DFT results

At the r²SCAN level, Ga on the Zn site in cubic ordered Mg0.25Zn0.75Se in P-43m (alloy with an ordered atomic arrangement) shows a QTAIM charge of the Ga atom with the defect in the +1 charge state of 1.13 e.
At the r2SCAN+rVV10 level, the added Ga atom (originally bonded to 6 F) carrying 2 Br (the surface has 2 F fewer) on GaF3(01-12) with one added GaF3 unit (2.01 nm² cell) (remark: a state may be metastable) shows a Bader partial charge on the gallium atom of 1.81 e, a summed ligand Bader charge of -0.84 e, an outward displacement Δz of the gallium atom of 0.28 Å, a length of the shortest bond between Ga and a surface atom of 1.90 Å and a residual coordination number of the Ga atom to the surface of 3.
According to r2SCAN+rVV10, a top Ga atom (originally bonded to 3 O) carrying 3 Cl and 1 PEt3 (the surface has 3 H on its O atoms) on Ga2O3(010) (β phase, bare surface) (1.37 nm² surface cell) (remark: a state may be metastable; the surface is metastable, as it has a lower form) has a Bader partial charge on the gallium atom of 1.69 e, a summed ligand Bader charge of -1.55 e, an outward displacement Δz of the gallium atom of 1.90 Å, a length of the shortest bond between Ga and a surface atom of 1.84 Å and a residual coordination number of the Ga atom to the surface of 2.